Within r2SCAN+D3(BJ), K3H2F (Immm) (at 1.5 GPa) (remark: without LO-TO splitting) is found to have an ω_max(Γ) of 777 1/cm.
PdPt5Ag2 (Immm) (+0.8% uniaxial strain along [001]) was studied in PET-OMat-S (machine-learned potential) (remark: without LO-TO splitting), where its ω_max(Γ) equals 207 1/cm.
Cd2SnSiN4 (I-4) was studied in PET-OMAD-S (machine-learned potential), where its wavenumber of the lowest-lying optical phonon at the Brillouin zone centre (negative if imaginary) equals 108.3 1/cm.
SnGe2 (P-3m1, trigonal) (+1% equibiaxial strain in (0001), other strain components zero) was studied in GFN1-xTB (tight binding), where its E_strained − E_unstrained equals 2.388 meV/atom and its average in-plane normal stress (+ tensile, − compressive) equals 1.357 GPa.
Within MACE-MPA-0 (machine-learned potential), AgBO2 (C2/m, monoclinic) is found to have a wavenumber of the lowest-lying optical phonon at the Brillouin zone centre (negative if imaginary) of 74.16 1/cm.
Within PBEsol, La2AgCuSi2 (P-6m2, hexagonal) is found to have an incompressibility of 86 GPa.
Al4GeO8 (C2/m) (-1% uniaxial strain along [100]) was studied in HSE06, where its calculated minimum direct band gap equals 6.025 eV.
MgHg3Zn2S2Se4 (P1, triclinic) was studied in PET-OMat-S+D3(BJ) (machine-learned potential), where its incompressibility equals 55 GPa.